First-principles data

According to r²SCAN-D4/SMD//B3LYP-D4, Si-N bond breaking in silicon nitride (modeled by the cluster Si(NH2)(OH)2-NH2) by an aqueous F⁻/NH4⁺ etchant (3 further explicit waters, etchant at 1 mol/L, its parts already together, associative path) (remark: this method missed its lab check; ωB97M-V's Si-N barriers are far below those from measured etch rates) has a Gibbs energy barrier at 25 °C (largest rise from the reactants or any minimum reached first) of 35.2 kJ/mol and a log10 of the Eyring rate per bond in s⁻¹ (25 °C, 1 mol/L of preassociated etchant) of 6.6.

According to ωB97M-V/C-PCM//B3LYP-D4, the aqueous cleavage of the Si-O bond of Si(OH)3-OSi(NH2)3 (a cluster model of silicon oxynitride) by water (helped by H3PO4) (3 further explicit waters, etchant at 1 mol/L, associative path) (remark: this method missed its lab check) has a Gibbs energy barrier at 25 °C (largest rise from the reactants or any minimum reached first) of 95.9 kJ/mol and a log10 of the Eyring rate per bond in s⁻¹ (25 °C, 1 mol/L of etchant) of -4.0.

According to PBE0-D3(BJ)/SMD//B3LYP-D4, the aqueous SiF3-OSi(OH)3 + OH⁻ reaction (Si–O cleavage, SiO2 cluster model) (4 further explicit waters, etchant at 1 mol/L, a second alternative to the lowest path found, associative path) (remark: this method missed its lab check) has a Gibbs energy barrier at 25 °C (largest rise from the reactants or any minimum reached first) of 64.1 kJ/mol.

At the r²SCAN-D4/SMD//B3LYP-D4 level, H2SO4-induced splitting of TaO(OH)2-OTaO(OH)2 (Ta2O5 model cluster) at its Ta–O bond under aqueous conditions (3 further explicit waters, etchant at 1 mol/L, its parts already together, an alternative to the lowest path found, a path on which the metal first binds the new group) (remark: this method missed its lab check; the metal has fewer neighbors than in many solids, so may react far more easily than its film; the metal may hold too few waters; ωB97M-V's barriers on metals are below measured ones; forms with a further bridge, which can be much lower, were left out) shows a Gibbs energy barrier at 25 °C (largest rise from the reactants or any minimum reached first) of 57.0 kJ/mol.

At the PBE0-D3(BJ)/SMD//B3LYP-D4 level, the NH3-assisted hydrolysis of the Si–H bond in Si(OH)3-H in aqueous solution (3 further explicit waters, etchant at 1 mol/L, associative path) (remark: this method missed its lab check) shows a Gibbs energy barrier at 25 °C (largest rise from the reactants or any minimum reached first) of 69.7 kJ/mol and a log10 of the Eyring rate per bond in s⁻¹ (25 °C, 1 mol/L of etchant) of 0.6.

At the LC-ωPBE-D3(BJ)/SMD//B3LYP-D4 level, HF-induced splitting of SiF3-Ge(SiH3)3 (SiGe model cluster) at its Si–Ge bond under aqueous conditions (3 further explicit waters, etchant at 1 mol/L, associative path) (remark: this method missed its lab check; B3LYP-D4 and ωB97M-V disagree, so the saddle may be misplaced; ωB97M-V's barriers for Ge and SiGe are far above those from measured etch rates) shows a Gibbs energy barrier at 25 °C (largest rise from the reactants or any minimum reached first) of 84.6 kJ/mol and a log10 of the Eyring rate per bond in s⁻¹ (25 °C, 1 mol/L of etchant) of -2.0.

According to LC-ωPBE-D3(BJ)/SMD//B3LYP-D4, H3PO4-induced splitting of Zr(OH)3-OZr(OH)3 (ZrO2 model cluster) at its Zr–O bond under aqueous conditions (4 further explicit waters, etchant at 1 mol/L, an alternative to the lowest path found, a path on which the metal first binds the new group) (remark: this method missed its lab check; the metal has fewer neighbors than in many solids, so may react far more easily than its film; the metal may hold too few waters; ωB97M-V's barriers on metals are below measured ones; forms with a further bridge, which can be much lower, were left out) has a Gibbs energy barrier at 25 °C (largest rise from the reactants or any minimum reached first) of 63.1 kJ/mol.

According to LC-ωPBE-D3(BJ)/SMD//B3LYP-D4, the breaking of the Sc-O bond in a cluster model of Sc2O3, ScCl2(H2O)-OSc(OH)2(H2O), on reaction with F⁻ in the aqueous phase (3 further explicit waters, etchant at 1 mol/L, an alternative to the lowest path found, a path on which the metal first binds the new group) (remark: this method missed its lab check; the metal has fewer neighbors than in many solids, so may react far more easily than its film; the metal may hold too few waters; ωB97M-V's barriers on metals are below measured ones; forms with a further bridge, which can be much lower, were left out) has a Gibbs energy barrier at 25 °C (largest rise from the reactants or any minimum reached first) of 52.9 kJ/mol.